According to DFT (PBEsol), the band of the antisymmetric N-H stretch of hydrogen-bonded NH2 bonded to Si (the higher in wavenumber of 2 such; one mode per cell) at the reacting site after the step N-MoF5* + NH3 → N-MoF4(NH2)* + HF (earlier: MoF6 binds at N-H and loses F as HF; one surface proton had also moved) on β-Si$_{3}$N$_{4}$(0001) surface terminated with 6.0 NH$_{2}$ and 6.0 NH per nm² (1.5 nm² supercell) (remark: the product may have lower forms) has a mean bond distance of the stretching bonds of 1.018 Å.
According to a collision-limit estimate on r2SCAN-D4//PBE0-D3(BJ), the gas-phase reaction [La(iPr)3]2 → 2 La(iPr)3 (remark: not checked against measurements) has a maximum possible log10 k∞ at 200 °C, k∞ in s⁻¹ of 4.6, a maximum possible log10 k∞ at 300 °C, k∞ in s⁻¹ of 7.3 and a maximum possible log10 k∞ at 400 °C, k∞ in s⁻¹ of 9.1.
At the LAK on r2SCAN geometries level, an O atom (bonded to 2 In, 1 Ga and 1 Zn; 3.08 Å from the defect) at an O vacancy (charge 0; the missing O was bonded to 1 In, 1 Ga and 2 Zn; nearest metals In at 1.7 Å, Zn at 1.9 Å, Zn at 2.1 Å, Ga at 2.6 Å and In at 3.3 Å) in amorphous InGaZnO4 (remark: such values missed their lab check; a learned potential made the glass; the sign means little, as η is near 1) shows a C_Q (e²qQ/h) of ¹⁷O of -2.03 MHz.
At the r2SCAN+rVV10//rev-vdW-DF2 level, COOH(ads) → CO(ads) + OH(ads) on γ-TiAl(110) with Al termination (remark: the same calculation in rev-vdW-DF2 missed its lab check; the slab's lower magnetic state isn't used) shows a transition-state energy relative to the adsorbed reactant of 0.06 eV.
According to HSE06-D3//r2SCAN+rVV10, N$_{2}$ on an unpassivated Ge(100) wafer surface, p(2×2) with buckled dimers (molecularly adsorbed at 0.78 per nm²) (remark: the same calculation in r2SCAN+rVV10 missed its lab check) has an E$_{ads}$ (negative for stable adsorption) of -0.18 eV.
At the r2SCAN+rVV10 level, a Si dangling bond (backed by three Si, a centre of the Pb family) near the interface of Si(110) with a SiO$_{2}$ interlayer beneath HfO$_{2}$ (0.9 Å into the Si from interface 1, the upper (110) face of Si against SiO2, total charge 0, reaction: Si• + H2 → Si-H + H) (remark: one path at one site in one model; the released atom ends up bonded, not free; the same calculation in HSE06 missed its lab check) shows an IS energy referenced to the separated reactants, neutral dangling bond and gas-phase H$_{2}$ of 0.29 eV, an E$_{TS}$ relative to neutral DB + H$_{2}$(g) of 1.62 eV, a final-state energy, E$_{FS}$, with the bare neutral dangling bond and H$_{2}$ in the gas phase as the energy zero of 0.71 eV and an E(separated products) − E(separated reactants) of 1.63 eV.
At the r2SCAN+rVV10 level, the reaction [CHO2]* + Mo(CO)6 → [CHO2]Mo(CO)5* + CO at a full inhibitor layer of HCOOH (bound by HCOOH + OH* → CHO2* + H2O; 4.5 per nm²) on amorphous Al$_{2}$O$_{3}$ film surface with an areal OH density of 7.2/nm² (1.11 nm² surface unit cell) (remark: not checked against measurements; one patch of a glass that a learned potential made; the slab has a lower form) shows an energy of the transition state with respect to the separated reactants of 0.74 eV, an E$_{TS}$ − E$_{IS}$, with the adsorbed state as initial state (IS) of 1.33 eV, an adsorbed-product state energy with respect to the isolated reactants of 0.19 eV and an energy of the separated products relative to the separated reactants of 0.30 eV.
At the r2SCAN meta-GGA level, interstitial W in hexagonal NTa (space group P$\bar{6}$m2) (remark: not checked against measurements) shows an impurity formation energy of W with μ_W = E$_{bulk}$(W) of 14.63 eV.